[PET-OMAD-S (machine-learned potential)] MgGa2Ge in P4/mmm, No. 123: lowest Γ-point phonon frequency excluding acoustic modes (imaginary reported as negative) = 32.14 cm-1
[PET-OMat-S (machine-learned potential)] Mn5Ga in Cmmm: average volume per atom = 11.8 Å^3/atom
[HSE06 hybrid DFT] BaSrCa2Sb2O in I4mm, No. 107 (remark: without LO-TO splitting): top zone-centre optical mode = 306 cm-1
[r²SCAN+D3(BJ)] Li2LaAlO4 in I-42m, +2.4% biaxial strain in the (110) plane (remark: without LO-TO splitting): top zone-centre optical mode = 692 cm-1